First-principles data

HSE06 run on ZrOSe (R-3m) finished: calculated least direct gap = 2.32 eV, calculated band gap with spin-orbit coupling = 1.95 eV
r2SCAN run on Ba3FeWN5 (Pnma) finished: calculated least direct gap = 0.84 eV
r²SCAN+U+rVV10 run on CoBiGeO5 (P212121) finished: calculated least direct gap = 1.98 eV
r²SCAN+rVV10 run on Al2CO5 (P-1) finished: calculated least direct gap = 5.91 eV
r2SCAN run on TiRhInO5 (Cc) finished: calculated least direct gap = 1.60 eV
HSE06 run on HfScY2La3BaO12 (P1) finished: calculated least direct gap = 5.99 eV, calculated band gap with spin-orbit coupling = 5.93 eV
r²SCAN+rVV10 run on Cd2AsSe4F (Pbcn) finished: calculated least direct gap = 1.38 eV
HSE06 run on GaZnTe2I (Cm) finished: calculated least direct gap = 2.32 eV, calculated band gap with spin-orbit coupling = 1.75 eV
r²SCAN+rVV10 run on Hf2O3Se (C2/m) finished: calculated least direct gap = 3.00 eV
r²SCAN+rVV10 run on ReYNSeF2 (P-1) finished: calculated least direct gap = 1.14 eV
HSE06 run on ZrAl2GaMgN5 (R3m) finished: calculated least direct gap = 3.40 eV, calculated band gap with spin-orbit coupling = 2.73 eV
HSE06 run on Pb2Cs2O3 (I213) finished: calculated least direct gap = 2.46 eV